Simulation summary

| crystal | symmetry | method | net spin moment [μB/atom] |
|---|---|---|---|
| CuIrCa | No. 74 | DFT (r2SCAN) | 0.10 |
| Pt3IrNi4 | No. 12 | DFT (r2SCAN) | 0.68 |
| PuRhMgO6 | No. 163 | DFT (r2SCAN) | 0.00 |
| RePaCo2O8 | No. 65 | r²SCAN+U | 0.00 |
| UScCa2S6 | No. 14 | DFT (r2SCAN) | 0.00 |
| GdCsTe2 | No. 166 | r²SCAN+rVV10 | 0.00 |
| GdYbP2O8 | No. 119 | DFT (r2SCAN) | 0.00 |
| NpTl2Cs3Br9 | No. 164 | r²SCAN+rVV10 | 0.00 |
| Ir6FeMg | No. 123 | DFT (r2SCAN) | 0.00 |
| Sn2RuSc6 | No. 189 | DFT (r2SCAN) | 0.11 |
| MgAg4F7 | No. 12 | DFT (r2SCAN) | 0.08 |
| CuFr3Cl5 | No. 140 | r²SCAN+rVV10 | 0.11 |
| SnCr2CsO8 | No. 12 | r²SCAN+U | 0.08 |
| Mg3MnNi8 | R3m | DFT (r2SCAN) | 0.62 |
| Tl2Eu | No. 194 | DFT (r2SCAN) | 0.00 |
| Hf4C2Se | No. 166 | DFT (r2SCAN) | 0.05 |